Benchmark for BiBr3 (P21/c)

Formation energy. Experiment gives -276 kJ/mol, or -0.715 eV/atom (formation enthalpy, 298 K), -276.1 kJ/mol, or -0.7154 eV/atom (formation enthalpy, 298 K) and -271.96 kJ/mol, or -0.70467 eV/atom (formation enthalpy, 298 K). Calculations give -0.803 eV/atom with r²SCAN+D4, -0.751 eV/atom with HSE06+D3 and -0.799 eV/atom with r²SCAN+rVV10.

Cohesive energy. In the lab it is 1.96 eV per atom (heats of formation). Calculations give 2.55 eV/atom with r²SCAN+rVV10.

Density. Experiment gives 5720 kg/m³, or 5.72 g/cm³ (298 K). Calculations give 6.2 g/cm³ with HSE06+D3, 5.94 g/cm³ with r²SCAN+rVV10, 5.7 g/cm³ with r²SCAN+D4 and 5.224 g/cm³ with PBE+D3(BJ).